* CdInSn$_2$O$_6$ (space group R3): DFT-r2SCAN enthalpy of formation -1.6 eV atom⁻¹
* BeO(10$\bar{1}$0) (P6$_3$mc)/AlGaN$_2$(010) (Pmc2$_1$) [wurtzite (10-10)] interface: r2SCAN+rVV10 with HSE06 band edges ΔE$_v$ (BeO relative to AlGaN$_2$) -1.71 eV, ΔE$_c$ (BeO relative to AlGaN$_2$) 3.50 eV
* ordered In$_{0.75}$Ga$_{0.25}$N (space group I$\bar{4}$2m): HSE06 with spin-orbit coupling where it matters, over all directions electron effective mass m* 0.10 m_e
* Cu(111) (Fm$\bar{3}$m) with an Ir(110) (Fm$\bar{3}$m) overlayer, lattice match 4: r2SCAN+rVV10 separation work 4.21 J/m^2, shortest distance across the interface 2.44 Å, contact potential difference (CPD) 0.153 eV